DFT (r2SCAN) run on Pt2B [#194], (0001) plane strained biaxially by +2.25% finished: minimum optical phonon frequency ω_min at the Γ point (imaginary modes negative) = 10.18 1/cm
DFT (PBEsol) run on ordered Mg0.8Zn0.2Se [#160], at p = 6 GPa finished: minimum optical phonon frequency ω_min at the Γ point (imaginary modes negative) = 22.41 1/cm, mean electronic dielectric constant ε_∞ = 5.234, static refractive index n(0) averaged over directions = 2.288, birefringence Δn (n_e − n_o) = -0.035
DFT (LDA) run on SnCaTe2 [#123] finished: minimum optical phonon frequency ω_min at the Γ point (imaginary modes negative) = 26.83 1/cm
DFT (r2SCAN) run on Si7C [#25] finished: minimum optical phonon frequency ω_min at the Γ point (imaginary modes negative) = 139.4 1/cm
PET-OMat-S (machine-learned potential) run on WNb5 [Cmmm] finished: minimum optical phonon frequency ω_min at the Γ point (imaginary modes negative) = 133.5 1/cm
MACE-MPA-0 (machine-learned potential) run on SnLa4Se3 [#139], -0.8% [100] uniaxial strain finished: minimum optical phonon frequency ω_min at the Γ point (imaginary modes negative) = 61.76 1/cm
r2SCAN+D3(BJ) run on SiCl3 [#148], at p = 2 GPa finished: minimum optical phonon frequency ω_min at the Γ point (imaginary modes negative) = 51.01 1/cm
hybrid DFT (HSE06) run on Sn2CuAu2Ni [#71], +2.25% [001] uniaxial strain finished: minimum optical phonon frequency ω_min at the Γ point (imaginary modes negative) = 44.41 1/cm